Calculated properties

We ran r²SCAN+rVV10 on the (001) surface of NiTe (P4/nmm) and found that its surface energy is 0.31 J/m2. When a (1 1 0)-oriented surface of Zr2CoCuSn2 (No. 122) (without spin polarization) is calculated with r²SCAN, the surface energy is 1.93 J/m2. We ran r²SCAN+rVV10 on a (10-11)-oriented surface of Th5Tc3 (No. 193) and found that its surface energy is 1.41 J/m2. When a (0 0 1)-oriented surface of Y2Pd5Zn5 (No. 47) (alternative termination) is calculated with r²SCAN, the surface energy is 1.38 J/m2. We ran r²SCAN+rVV10 on a (1 0 1)-oriented surface of BaSn2O2(OH)2 (No. 11) and found that its surface energy is 0.39 J/m2. When a (0001)-oriented surface of TbMn6Ge6 (No. 191) is calculated with RPBE, the surface energy is 1.40 J/m2. When a (0 1 0)-oriented surface of monoclinic Ga2Se3 is calculated with r²SCAN+rVV10, the surface energy is 0.51 J/m2. When a (1 0 0)-oriented surface of Ta5GaSn2 (No. 140) is calculated with r²SCAN, the surface energy is 2.10 J/m2. We ran r²SCAN+rVV10 on the (110) surface of zinc-blende GaBi (F-43m) and found that its surface energy is 0.53 J/m2. We ran r²SCAN on a (0001)-oriented surface of Ca2GaSbO6 (No. 148) and found that its surface energy is 1.43 J/m2. When a (0 1 3)-oriented surface of Gd2ZrO5 (No. 14) is calculated with r²SCAN, the surface energy is 1.06 J/m2. When a (0 1 3)-oriented surface of CoNi2 (No. 71) is calculated with r²SCAN, the surface energy is 2.27 J/m2. When a (1 1 4)-oriented surface of Mn3Co4Ga (No. 139) is calculated with r²SCAN, the surface energy is 2.25 J/m2. We ran r²SCAN on a (0 1 0)-oriented surface of HfTi12Sn3O32 (No. 5) and found that its surface energy is 1.32 J/m2. We ran r²SCAN on a (1 0 0)-oriented surface of beta'-Mo9O26 and found that its surface energy is 1.03 J/m2. When the (10-10) surface of Nb3Mo3SnSi (R3) is calculated with r²SCAN, the surface energy is 2.45 J/m2. We ran r²SCAN on a (1 0 2)-oriented surface of InAlO2 (No. 61) (remark: perhaps lowered by a distortion) and found that its surface energy is 0.74 J/m2. When a (1 0 0)-oriented surface of orthorhombic GdAlO3 is calculated with r²SCAN, the surface energy is 1.66 J/m2. We ran r²SCAN on the (010) surface of ZrSnO4 (P2/c) and found that its surface energy is 1.44 J/m2. We ran r²SCAN on a (0 1 0)-oriented surface of Ta4Ga2C (No. 55) and found that its surface energy is 2.57 J/m2. When a (2 0 1)-oriented surface of monoclinic LaPt2Ge2 (No. 14) is calculated with r²SCAN, the surface energy is 1.22 J/m2. When a (11-24)-oriented surface of CaAgP (No. 194) is calculated with r²SCAN, the surface energy is 0.85 J/m2. We ran r²SCAN on a (1 0 0)-oriented surface of SmCu4Ag (No. 216) and found that its surface energy is 1.46 J/m2. We ran r²SCAN+rVV10 on a (1 0 3)-oriented surface of HfNb2C2 (No. 71) and found that its surface energy is 2.46 J/m2. When a (1 1 0)-oriented surface of Tl2MnCl4 (No. 139) is calculated with r²SCAN+rVV10, the surface energy is 0.31 J/m2. We ran r²SCAN on the (0001) surface of Er5Ge3N (P63/mcm) and found that its surface energy is 1.38 J/m2. When the (110) surface of Fe5Ir (Cmmm) is calculated with r²SCAN, the surface energy is 2.59 J/m2. We ran r²SCAN+rVV10 on a (2 1 1)-oriented surface of Heusler Ru2FeSi and found that its surface energy is 3.14 J/m2. When a (1 0 0)-oriented surface of Hf2Ti3Ga4 (No. 63) is calculated with r²SCAN, the surface energy is 1.65 J/m2. When a (1 1 0)-oriented surface of UFe4Al8 (No. 139) is calculated with r²SCAN, the surface energy is 1.76 J/m2. We ran r²SCAN+rVV10 on the (210) surface of NaSr2AlP3 (C2/m) and found that its surface energy is 0.86 J/m2. When a (1 0 0)-oriented surface of Co6Al19 (No. 12) (without spin polarization) is calculated with r²SCAN, the surface energy is 1.39 J/m2.